At the G0W0@r2SCAN (with r2SCAN's spin-orbit coupling added) level, scheelite-type MoSrO<sub>4</sub> shows a computed lowest direct G₀W₀ quasiparticle gap including SOC of 6.22 eV and a computed G₀W₀+SOC gap difference E<sub>g</sub>(direct) − E<sub>g</sub>(fundamental) of 0.00 eV.